orthorhombic Mg8Au3Bi2 [Cmmm], (010) slab, d_slab = 14.6 Å / HSE12s / theoretical band gap Eg 0.0 eV
SrLaAg10 [Pmmm], Zn substituting for Ag (site 2 of 5), 1 in 20 / r2SCAN / substitution energy -0.1 eV
tetragonal La2Ir3AgSb4 [P-4m2], platinum atom occupying an iridium lattice site (4-fold site), substitution level 1/12 / r2SCAN+SOC (remark: doubtful: it includes the strain energy of another functional's geometry) / substitution energy -1.0 eV
orthorhombic Pb4CdTeS4 [Immm] / HSE06 / enthalpy of formation -0.5 eV atom⁻¹